rev-vdW-DF2 predicts that flake-C13 adsorbed on Mo(110) (flake-C13: three fused rings of six bare carbon atoms, around one that they share) (remark: this method missed its lab check) has a ΔE_form (ref. CH4(g) and H2(g)) of 16.80 eV.
r²SCAN predicts that the complex formed by P substituting for C and F substituting for C in 4H-silicon carbide [#186] (in its lowest form at each charge) (remark: not checked against measurements) has a relaxation volume (charge state +2, electron reservoir at the VBM) of 15.5 Å3, a relaxation volume ΔV_rel of the +2 charge state, Fermi energy at the conduction band edge of 16.2 Å3, a sensitivity of the defect formation energy to biaxial tensile strain in the (001) plane, charge state +2, electron chemical potential at the VBM of -410 meV/%, a dE_f/dε for uniaxial stress ∥ [100] (ε > 0 in tension, q = +2, E_F = E_VBM, min. over orientations) of -254 meV/% and a strain coefficient of the formation energy (tension positive) for uniaxial loading along [100] with free lateral relaxation, most positive over orientations, charge +2, Fermi level at E_V of -7 meV/%.